DFT results

compound & symmetry & case & method & remark & result \\
\hline
bare Ag(111) & - & band of the rock of CH3 bonded to Si (mixed with the antisymmetric Si-C stretch of CH3 bonded to Si; the 3rd highest in wavenumber of 3 such; 2 modes per cell) at the reacting site after the step SiMe3(NMe2) → SiMe3* + NMe2*, 1.2 nm² cell & rev-vdW-DF2 & such values missed their lab check in r2SCAN+rVV10; the product may have lower forms & harmonic wavenumber (intensity-weighted mean) 662 cm-1 \\
α-cristobalite SiO₂(101) surface with 4.9 single silanol groups per nm² & - & band of the Si-O stretch of OH bonded to Hf and Si (one mode per cell) at the reacting site after the step O-Hf(NEtMe)(OH)2* + H2O → O-Hf(OH)3* + HNEtMe (earlier: Hf(NEtMe)4 binds at O-H and loses NEtMe as HNEtMe, then H2O replaces the grafted group's NEtMe with OH, releasing HNEtMe (twice)), cell area 1.6 nm² & PBEsol & such values missed their lab check in r2SCAN+rVV10; the product may have lower forms & harmonic wavenumber 829 cm-1 \\
pristine Mo(110) & - & loss peak (mostly the umbrella of CH3 bonded to C; the lower in wavenumber of 2 such) in the infrared difference spectrum (after less before, reacting groups only, field normal to the surface, 20 cm-1 line width) of the step Et* → CH2=CH2* + H* (earlier: Et is adsorbed alone), cell area 1.1 nm² & r2SCAN+rVV10 & such values missed their lab check in r2SCAN+rVV10; the product may have lower forms & harmonic wavenumber 1418 cm-1 \\
β-Si3N4(0001) with 6.0 NH2 and 6.0 NH per nm² & - & loss peak (mostly the N-C stretch of CH2 bonded to C and N) in the infrared difference spectrum (after less before, reacting groups only, field normal to the surface, 20 cm-1 line width) of the step N-Hf(NH2)(NEtMe)2* + NH3 → N-Hf(NH2)2(NEtMe)* + HNEtMe (earlier: Hf(NEtMe)4 binds at N-H and loses NEtMe as HNEtMe, then NH3 replaces the grafted group's NEtMe with NH2, releasing HNEtMe), 1.5 nm² cell & r2SCAN+rVV10 & such values missed their lab check in r2SCAN+rVV10; the product may have lower forms & harmonic wavenumber 1167 cm-1 \\
rhombohedral lanthanum aluminium oxide & R3̄c, No. 167 & Hf_Al–Hᵢ center, charge 0, C1 symmetry, local vibrational mode: the highest of 3 found about its light atoms, mainly a stretch of Hf-H & RPBE at r2SCAN's lattice & - & harmonic wavenumber 1604 cm-1 \\
Si(111), with one OH on each top Si atom & - & band of the antisymmetric C-H stretch of CH3 bonded to Si (6 modes per cell) at the reacting site after the step O-H* + SiMe3(NMe2) → O-SiMe3* + HNMe2, 1.2 nm² cell & rev-vdW-DF2 & an idealized termination; the product may have lower forms & harmonic wavenumber (intensity-weighted mean) 3008 cm-1 \\
hydroxylated (1̄11) surface of monoclinic HfO₂ with 2.3 terminal OH/nm² and 2.3 bridging OH/nm² & - & gain peak (mostly the O-H stretch of hydrogen-bonded OH bonded to two Hf; the higher in wavenumber of 2 such) in the infrared difference spectrum (after less before, reacting groups only, field normal to the surface, 20 cm-1 line width) of the step O-H* + MoOCl4 → O-MoOCl3* + HCl, cell area 1.3 nm² & r2SCAN+rVV10 & such values missed their lab check in r2SCAN+rVV10; other bonds also changed, which the equation doesn't show; the product may have lower forms & harmonic wavenumber 3447 cm-1 \\
pristine Ru(0001) & - & band of the C-H stretch of CH bonded to two C and Co (5 modes per cell) at the reacting site after the step CoCp(CO)2 → Co(C5H5)(CO)* + CO*, cell area 1.0 nm² & rev-vdW-DF2 & such values missed their lab check in r2SCAN+rVV10; the product may have lower forms & harmonic wavenumber (intensity-weighted mean) 3142 cm-1 \\
AlN(10-10), with one NH2 on each top Al and one H on each top N & - & band of the antisymmetric Al-N stretch of NH bonded to three Al (one mode per cell) at the reacting site before the step N-H* + MoO2Cl2 → N-MoO2Cl* + HCl, 0.9 nm² cell & PBEsol & less sure, as it couples to atoms that were held & harmonic wavenumber 655 cm-1 \\
2H-tungsten(IV) selenide & - & O_Se–Hᵢ center, 2H polytype, at the measured lattice, charge +1, C3v symmetry, local vibrational mode: the 3rd highest of 4 & r2SCAN & - & harmonic wavenumber 479 cm-1; harmonic wavenumber (D in place of the defect's H) 466 cm-1; harmonic wavenumber (¹⁸O in place of ¹⁶O at the defect's O) 455 cm-1 \\
zincblende ZnS(110) surface with one H₂S adsorbed per surface Zn atom and 1/3 of the molecules dissociated to SH + H & - & band of the wag of SH2 bonded to Zn (the lower in wavenumber of 2 such; 2 modes per cell) at the reacting site before the step S-H* + SiMe3(NMe2) → S-SiMe3* + HNMe2, cell area 1.2 nm² & r2SCAN+rVV10 & - & harmonic wavenumber (intensity-weighted mean) 521 cm-1; harmonic wavenumber with D in place of H 378 cm-1 \\
CaF2 & Fm-3m & O on F's site next to O on F's site, charge +2, Cs but nearly C2v symmetry, local vibrational mode: the only one, mainly a stretch of O-O & HSE06 at r2SCAN's lattice & - & harmonic wavenumber 1684 cm-1 \\
magnesium monoxide & Fm3̄m, No. 225 & B_Mg–Li_Mg center, charge 0, Cs symmetry, local vibrational mode: the 4th highest of 4 & r2SCAN & its lab check passed, but had no case like this & harmonic wavenumber 751 cm-1; harmonic wavenumber (¹⁰B in place of ¹¹B at the defect's B) 772 cm-1 \\
hafnon (hafnium(IV) silicate) & - & B_Si–La_Hf center, charge 0, Cs symmetry, local vibrational mode: the 2nd highest of 3 & HSE06 at r2SCAN's lattice & its lab check passed, but had no case like this; may lie within the host's longitudinal optical band & harmonic wavenumber 1185 cm-1 \\
alpha-aluminum(III) oxide & - & C_Al–Y_Al center, charge +2, C1 symmetry, local vibrational mode: the highest of 3 & HSE06 at r2SCAN's lattice & its lab check passed, but had no case like this & harmonic wavenumber 1476 cm-1 \\
zinc blende gallium monoarsenide & - & N_As–S_As center, charge +1, Cs symmetry, local vibrational mode: the 2nd highest of 3 & r2SCAN & the cell may be too small & harmonic wavenumber 448 cm-1; harmonic wavenumber (64-site cell, one k-point) 454 cm-1; harmonic wavenumber (¹⁵N in place of ¹⁴N at the defect's N) 434 cm-1 \\
zinc blende aluminium arsenide & - & C_As defect, charge -1, Td symmetry, local vibrational mode: the 2nd highest of 4, mostly of atoms other than the defect's C, 3-fold degenerate, in a phonon gap & RPBE at r2SCAN's lattice & its lab check passed, but had no case like this & harmonic wavenumber (64-site cell, one k-point) 310 cm-1 \\
amorphous InGaZnO₄ with a surface OH density of 6.9 nm⁻² & - & band of the Ga-O stretch of O bonded to Ga and Si (one mode per cell) at the reacting site after the step O-SiH2(NEt2)* + H2O → O-SiH2(OH)* + HNEt2 (earlier: SiH2(NEt2)2 binds at O-H and loses NEt2 as HNEt2), cell area 1.2 nm² & r2SCAN+rVV10 & such values missed their lab check in r2SCAN+rVV10; one small patch, and a learned potential made the glass; the product may have lower forms & harmonic wavenumber 533 cm-1; harmonic wavenumber with D in place of H 483 cm-1 \\
pristine Ir(111) & - & band of the Ir-O stretch of O bonded to Ir and Mo (2 modes per cell) at the reacting site before the step MoO2Cl* → MoO2* + Cl* (earlier: MoO2Cl2 dissociates at its bond to Cl), cell area 1.0 nm² & rev-vdW-DF2 & such values missed their lab check in r2SCAN+rVV10 & harmonic wavenumber (intensity-weighted mean) 346 cm-1 \\
zinc-blende GaP & F-43m & N on P's site next to a vacancy of Ga, charge -3, C3v symmetry, local vibrational mode: the 2nd highest of 2, in a phonon gap & r2SCAN & its lab check passed, but had no case like this & harmonic wavenumber 298 cm-1; harmonic wavenumber (64-site cell, one k-point) 302 cm-1; harmonic wavenumber (¹⁵N in place of ¹⁴N at the defect's N) 295 cm-1 \\
zinc blende indium monophosphide & - & C_P–P_In center, charge -1, C3v symmetry, local vibrational mode: the 3rd highest of 6, 2-fold degenerate, in a phonon gap & PBEsol at r2SCAN's lattice & its lab check passed, but had no case like this & harmonic wavenumber (64-site cell, one k-point) 241 cm-1 \\
zinc blende gallium(III) antimonide & F4̄3m, No. 216 & Be_Ga–Te_Sb center, charge 0, C3v symmetry, local vibrational mode: the 2nd highest of 2 & PBEsol at r2SCAN's lattice & - & harmonic wavenumber (64-site cell, one k-point) 367 cm-1 \\
wurtzite GaN & P63mc & Cd on Ga's site next to interstitial Be, charge +1, C1 but nearly Cs symmetry, local vibrational mode: the 6th highest of 7, in a phonon gap & r2SCAN & its lab check passed, but had no case like this & harmonic wavenumber 473 cm-1 \\
C-type scandium sesquioxide & - & Hᵢ–Hᵢ center, charge 0, C1 symmetry, local vibrational mode: the 3rd highest of 4, mainly a rattling of the whole H2 molecule & r2SCAN & the structure may be metastable in r2SCAN & harmonic wavenumber 903 cm-1 \\